Computed values

With HISS, we obtain for In<sub>Bi</sub> in BiGaSr<sub>4</sub> in C2/c, monoclinic (1 in 4) a density of states within about 0.4 eV of the Fermi level of 0.502 states/eV per atom.
With DFT-r2SCAN, we obtain for Hg substituting for In in SrMg2PtIn in I4mm (1 in 5) a density of states within about 0.4 eV of the Fermi level of 0.490 states/eV per atom.
Calculations on CuLi<sub>2</sub>As in P-3m1, trigonal with GAM yield a density of states within about 0.4 eV of the Fermi level of 0.074 states/eV per atom.
With SCAN+rVV10, we obtain for Mg<sub>La</sub> in rhombohedral CuLaO<sub>3</sub> (25% Mg) a density of states within about 0.4 eV of the Fermi level of 0.265 states/eV per atom.
Calculations on B<sub>C</sub> (site 4 of 4) in Ta<sub>5</sub>Hf<sub>2</sub>C<sub>7</sub> in R-3m, rhombohedral (4.76% B) with DFT-HSE06 yield a density of states within about 0.4 eV of the Fermi level of 0.227 states/eV per atom.
With DFT-HSE06, we obtain for v<sub>Ga</sub><sup>0</sup> in GaAg<sub>2</sub>Ba<sub>4</sub> in R-3m, rhombohedral (28-atom cell) a density of states within about 0.4 eV of the Fermi level of 0.655 states/eV per atom.
Calculations on v<sub>Mg</sub><sup>0</sup> in AgNiMg<sub>2</sub> in Fm-3m, cubic (32-atom cell) with DFT-PBEsol yield a density of states within about 0.4 eV of the Fermi level of 0.451 states/eV per atom.
With HSEsol, we obtain for Nb<sub>Ca</sub> in Hf<sub>3</sub>CaN<sub>4</sub> in P6<sub>3</sub>/mmc, hexagonal (1 in 6) a density of states within about 0.4 eV of the Fermi level of 0.205 states/eV per atom.
Calculations on O<sub>i</sub><sup>0</sup> in NiV<sub>8</sub> in I4/mmm, tetragonal (27-atom cell) with r²SCAN-L yield a density of states within about 0.4 eV of the Fermi level of 1.060 states/eV per atom.
Calculations on Na<sub>K</sub> in TiKF<sub>2</sub>Cl<sub>2</sub> in P4/mmm, tetragonal (1 in 4) with vdW-DF-C09 yield a density of states within about 0.4 eV of the Fermi level of 0.407 states/eV per atom, a spin polarisation near the Fermi level of 96.40 %, a net spin moment of the cell of 3.994 μB and a largest spin moment on one atom of 0.912 μB.
With DFT-PBEsol, we obtain for v<sub>Mg</sub><sup>0</sup> (site 2 of 2) in BiRhMg<sub>2</sub>O<sub>6</sub> in R3, rhombohedral (40-atom cell) a density of states within about 0.4 eV of the Fermi level of 0.428 states/eV per atom.
Calculations on v<sub>Ta</sub><sup>0</sup> (8-fold site) in CrTa<sub>8</sub> in I4/mmm, tetragonal (27-atom cell) with r²SCAN+rVV10+SOC yield a density of states within about 0.4 eV of the Fermi level of 1.179 states/eV per atom.